First-principles data

- Ca1 F4 Sr1 in #166, substitutional oxygen impurity at the fluorine site, 6c (0, 0, 0.38): r2SCAN with HSE06 band edges PL FWHM (300 K, electron capture, initial charge 0) 0.78 eV